{"compound": "amorphous Al2O3 with 7.2 OH per nm²", "system": "reaction C2H6ClOSi* + H* → C2H7ClOSi at a full inhibitor layer of dichlorodimethylsilane (bound by SiMe2Cl2 + H* → SiC2H6Cl* + HCl; 3.6 per nm²), 1.11 nm² cell", "method": "optB88-vdW//r2SCAN+rVV10", "remark": "r2SCAN+rVV10 missed its lab check on layers' densities and losses; one patch of a glass that a learned potential made; the slab has a lower form", "activation barrier [eV]": 0.62, "reaction energy (to the adsorbed products) [eV]": 0.51, "reaction energy (to the separated products) [eV]": 1.38, "desorption energy of the gaseous product [eV]": 0.87}
{"compound": "methylated a-SiO2 (SiOCH model) with 2.8 Si-CH3 and 1.4 OH per nm²", "system": "reaction Mo(cht)(CO)3 → Mo(cht)(CO)2* + CO (Mo(cht)(CO)3 = tricarbonyl(cycloheptatriene)molybdenum), cell footprint 1.45 nm²", "method": "optB88-vdW//r2SCAN+rVV10", "remark": "r2SCAN+rVV10 missed its lab check on barriers; one patch of a glass that a learned potential made; the slab may have a lower form", "activation barrier (from the adsorbed state) [eV]": 1.75, "transition-state energy (relative to the separated reactants) [eV]": 0.75}
{"compound": "otherwise hydrogen-covered silicon (110) surface", "system": "reaction I* + H* → HI(g) (recombinative desorption) at two bonded surface atoms (Ge-I and Ge-H), cell cross-section 1.25 nm² parallel to the surface", "method": "rev-vdW-DF2//r2SCAN+rVV10", "remark": "r2SCAN+rVV10 missed its lab check on barriers", "activation barrier [eV]": 1.75, "reverse barrier (from the adsorbed products) [eV]": 0.04, "overall barrier (largest rise from any state to a later one, desorption included) [eV]": 2.10}
{"compound": "amorphous TiO2 with 4.1 OH per nm²", "system": "reaction MoF6 → MoF5* + F*, 1.46 nm² cell", "method": "ωB97M-V//r2SCAN+rVV10", "remark": "r2SCAN+rVV10 missed its lab check on barriers; a lower path may exist; one patch of a glass that a learned potential made", "activation barrier (from the adsorbed state) [eV]": 0.56, "transition-state energy (relative to the separated reactants) [eV]": -0.42}
{"compound": "clean NiAl(110)", "system": "reaction Hf(NMe2)4 → C8H23HfN4* + H* (by C-H scission; Hf(NMe2)4 = tetrakis(dimethylamido)hafnium) at a full inhibitor layer of aniline (bound by aniline → C6H6N* + ½ H2; 4.3 per nm²), less one molecule per cell,, cell footprint 0.92 nm²", "method": "r2SCAN+rVV10", "remark": "not checked against measurements; crowded by its periodic images", "activation barrier (from the adsorbed state) [eV]": 1.46}
{"compound": "Si32P4O74 supercell representing PSG with Si/P = 8", "system": "reaction P-O + NH3 → P-NH2 + H-O of one molecule with one P-O bond, one scissile bond of 1.58 Å selected for a low-lying transition state, with 4 O around the target P and 2 P around the leaving O, whose other bond is at 132° to it", "method": "PBE0-D3(BJ) on r2SCAN+rVV10 geometries", "remark": "barely checked against measurements; the glass is a bond-switching model; other bonds change too; probably about 0.2 eV too low, to judge by coupled cluster on molecules; includes the molecule's move from another atom, where it may react more easily", "activation barrier (from the molecule's lowest state beside the bond) [eV]": 2.11}
{"compound": "NH2/NH-terminated amorphous Si3N4 (4.3 NH2/nm², 4.3 NH/nm²)", "system": "reaction N-H* + SiMe3(NMe2) → N-SiMe3* + HNMe2 (SiMe3(NMe2) = (dimethylamino)trimethylsilane), cell footprint 1.16 nm²", "method": "r2SCAN+rVV10", "remark": "this method missed its lab check on barriers; its edge-sharing tetrahedra may be unusually reactive; one patch of a glass that a learned potential made; the slab has a lower form", "activation barrier (from the adsorbed state) [eV]": 1.38, "transition-state energy (relative to the separated reactants) [eV]": 0.67}
{"compound": "hydroxylated monoclinic HfO2(-111), with 2.3 terminal OH and 2.3 bridging OH per nm²", "system": "reaction O-H* + TiCl4 → O-TiCl3* + HCl (first ligand exchange), 1.31 nm² cell", "method": "rev-vdW-DF2//r2SCAN+rVV10", "remark": "r2SCAN+rVV10 missed its lab check on barriers; a lower path may exist", "activation barrier (from the adsorbed state) [eV]": 0.43, "transition-state energy (relative to the separated reactants) [eV]": -1.09, "reverse barrier (from the adsorbed products) [eV]": 0.66}
{"compound": "Si52N56H16 supercell representing Si-rich amorphous SiN:H with 13 at% H", "system": "reaction Si-Si + H2O → Si-OH + H-Si of one molecule with one Si-Si bond, at the bond with the most stable TS found", "method": "r2SCAN on r2SCAN+rVV10 geometries", "remark": "barely checked against measurements; the glass is a bond-switching model; probably about 0.2 eV too low, to judge by coupled cluster on molecules", "activation barrier (from the molecule's lowest state beside the bond) [eV]": 0.85}
{"compound": "clean bixbyite In2O3(111)", "system": "ligand transfer O* + BF3 → O-BF2* + F*, which hands F to a top In atom (originally bonded to 5 O), simulation cell with a 1.78 nm² cross-section parallel to the surface", "method": "rev-vdW-DF2//r2SCAN+rVV10", "remark": "not checked against measurements; the ligand ends on another atom", "activation barrier (from the adsorbed state) [eV]": 0.39, "transition-state energy (relative to the separated reactants) [eV]": -1.14, "reverse barrier [eV]": 0.24}
{"compound": "otherwise H-covered AlN(0001)-2×2 with N adatoms", "system": "reaction NH2* + H* → NH3(g) (recombinative desorption) at an adatom and the nearest rest atom (N-H and Al-NH2), 1.00 nm² cell", "method": "RPBE//r2SCAN+rVV10", "remark": "r2SCAN+rVV10 missed its lab check on barriers", "activation barrier [eV]": 1.96, "reverse barrier (from the adsorbed products) [eV]": 0.18, "overall barrier (largest rise from any state to a later one, desorption included) [eV]": 3.00}
{"compound": "otherwise clean silicon (001) surface with 2×1 periodicity and a single phosphorus atom immediately below the reaction site", "system": "reaction SiH3* → SiH2* + H* (decomposition of an adsorbed fragment; the group's H moves to a surface Si atom that is three or more bonds from its site, and its Si atom bonds to a surface Si atom that is two bonds from its site) at the two atoms of one dimer (Si-SiH3 and Si-H), cell cross-section 2.36 nm² parallel to the surface", "method": "RPBE//r2SCAN+rVV10", "remark": "r2SCAN+rVV10 missed its lab check on barriers; a bare dimer is flat rather than buckled in some state; a lower path may exist; its electronic state is in doubt", "activation barrier [eV]": 1.08, "reverse barrier [eV]": 1.71}
{"compound": "H-covered Si(001)-2×1, strained by −1.5% in its plane", "system": "reaction H* + H* → H2(g) (recombinative desorption) at neighbouring atoms of two dimers in one row (Si-H and Si-H), cell cross-section 2.29 nm² parallel to the surface", "method": "ωB97M-V//r2SCAN+rVV10", "remark": "r2SCAN+rVV10 missed its lab check on barriers", "activation barrier [eV]": 2.83, "reverse barrier (from the adsorbed products) [eV]": 0.14, "overall barrier (largest rise from any state to a later one, desorption included) [eV]": 2.83}
{"compound": "bare TiN(100)", "system": "reaction RuCp2 → C10H9Ru* + H* (by C-H scission, on the surface's metal atoms; RuCp2 = bis(cyclopentadienyl)ruthenium) at a full inhibitor layer of 3-hexyne (bound by hexyne → C6H9* + ½ H2; 2.8 per nm²), 1.78 nm² cell", "method": "optB88-vdW//r2SCAN+rVV10", "remark": "not checked against measurements; a higher saddle may lie on the way; an unconfirmed saddle; its electronic state is in doubt", "activation barrier (from the adsorbed state) [eV]": 2.98}
{"compound": "bare W(110)", "system": "reaction C4H12NSi* + H2O → C4H13NOSi + H* at a full inhibitor layer of bis(dimethylamino)dimethylsilane (bound by SiMe2(NMe2)2 → SiC4H12N* + C2H6N*; 1.3 per nm²), 1.48 nm² cell", "method": "RPBE//r2SCAN+rVV10", "remark": "r2SCAN+rVV10 missed its lab check on layers' densities and losses", "activation barrier (from the adsorbed state) [eV]": 0.31, "transition-state energy (relative to the separated reactants) [eV]": 0.81, "largest barrier from a minimum on the path itself [eV]": 0.48, "reaction energy (from the separated reactants to the adsorbed products) [eV]": -0.17, "reaction energy (from the separated reactants to the separated products) [eV]": -1.00, "desorption energy of the gaseous product [eV]": -0.83}
{"compound": "fluorinated (10-10)-oriented wurtzite ZnO, fluorine areal density 11.9×10¹⁴ cm⁻²", "system": "ligand transfer F* + HI → I* + HF, which hands I to a top Zn atom (originally bonded to 4 F and 1 O), simulation cell with a 1.34 nm² cross-section parallel to the surface", "method": "HSE06-D3(BJ)//r2SCAN+rVV10", "remark": "r2SCAN+rVV10 missed its lab check on barriers; the surface is metastable, as it has a lower form", "activation barrier (from the adsorbed state) [eV]": 0.10, "transition-state energy (relative to the separated reactants) [eV]": -0.31, "reverse barrier (from the adsorbed products) [eV]": 0.81, "overall barrier (largest rise from any state to a later one, desorption included) [eV]": 0.11}
{"compound": "clean cobalt (0001) surface", "system": "reaction Ru(EtCp)(NC4H4) → Ru(EtCp)* + NC4H4* (Ru(EtCp)(NC4H4) = (ethylcyclopentadienyl)(pyrrolyl)ruthenium), cell footprint 0.84 nm²", "method": "RPBE//r2SCAN+rVV10", "remark": "r2SCAN+rVV10 missed its lab check on barriers; crowded by its periodic images; from a constrained structure, not a true saddle; the adsorbed molecule has a nearly broken bond", "activation barrier (from the adsorbed state) [eV]": 0.65}
{"compound": "clean In0.5Ga0.5As(110)", "system": "etch step HBr(g) → Br (on 1 Ga) + H (on 1 As) (HBr splitting its H-Br bond, starting over Ga and As), simulation cell with a 1.46 nm² cross-section parallel to the surface", "method": "r2SCAN+rVV10", "remark": "not checked against measurements; no saddle was found; the alloy is an ordered stand-in; the barrier from the intact adsorbed state is unknown", "activation barrier (from the start of the path) [eV]": 0.00}
{"compound": "clean Ge(001)-2×1", "system": "reaction SiH3CH3(g) → SiH2CH3* + H* (dissociative adsorption; SiH2CH3 goes to the Ge atom and H to the B atom) at the two atoms of one dimer (bare Ge and bare B), 2.56 nm² cell", "method": "rev-vdW-DF2//r2SCAN+rVV10", "remark": "r2SCAN+rVV10 missed its lab check on barriers; a barrierless path may exist; a higher saddle may lie on the way; a lower path may exist; the saddle covers only a later part of the step; the saddle may be that of another motion", "activation barrier (from the start of the path) [eV]": 0.09, "transition-state energy (relative to the separated reactants) [eV]": -0.45, "reverse barrier [eV]": 1.06}
{"compound": "adsorbate-free Cu(111)", "system": "reaction InMe3 → InMe2* + Me* (dissociative adsorption), cell cross-section 0.88 nm² parallel to the surface", "method": "r2SCAN+rVV10", "remark": "this method missed its lab check on barriers; no saddle was found", "activation barrier (from the start of the path) [eV]": 0.00}
{"compound": "Mo(110) with 0.9 F per nm² on its terrace", "system": "etch step *MoO2 + *F → MoO2F(g) (the Mo is an adatom, and takes F from the terrace), 1.12 nm² cell", "method": "r2SCAN+rVV10", "remark": "not checked against measurements", "activation barrier [eV]": 0.59, "reverse barrier (from the adsorbed products) [eV]": 0.18}
{"compound": "hydrogen-free silicon oxycarbide glass with 9 atomic percent carbon (simulated as Si42C10O64)", "system": "reaction Si-O + NH3 → Si-NH2 + H-O of one molecule with one Si-O bond, mean of representative bonds, n = 3", "method": "rev-vdW-DF2 on r2SCAN+rVV10 geometries", "remark": "barely checked against measurements; the glass is a bond-switching model; probably about 0.2 eV too low, to judge by coupled cluster on molecules; at some sites the attacked bond doesn't fully break; at some sites it includes the molecule's move from another atom, where it may react more easily", "activation barrier (from the molecule's lowest state beside the bond) [eV]": 2.02}
{"compound": "(10-10)-oriented GaN with one Ga–OH bond per surface Ga and one N–H bond per surface N", "system": "etch step *Ga + *NH + HCl(g) + H2O(g) → *Ga-Cl + *NH-H + H2O(g) (HCl splitting its H-Cl bond over Ga and NH, with H2O as the proton's relay), computational cell spanning 0.99 nm² in the surface plane", "method": "HSE06-D3(BJ)//r2SCAN+rVV10", "remark": "not checked against measurements", "activation barrier (from the adsorbed state) [eV]": 1.74, "transition-state energy (relative to the separated reactants) [eV]": 0.72, "reverse barrier (from the adsorbed products) [eV]": 0.30, "overall barrier (largest rise from any state to a later one, desorption included) [eV]": 1.89}
{"compound": "GaAs(110), with one OH on each top Ga and one H on each top As", "system": "etch step *AsH + HF(g) → F (on 1 Ga) + *AsH-H (HF splitting its H-F bond), simulation cell with a 1.35 nm² cross-section parallel to the surface", "method": "rev-vdW-DF2//r2SCAN+rVV10", "remark": "not checked against measurements; a higher saddle may lie on the way; the surface is metastable, as it has a lower form", "activation barrier (from the adsorbed state) [eV]": 1.63, "transition-state energy (relative to the separated reactants) [eV]": 0.80, "reverse barrier [eV]": 0.71}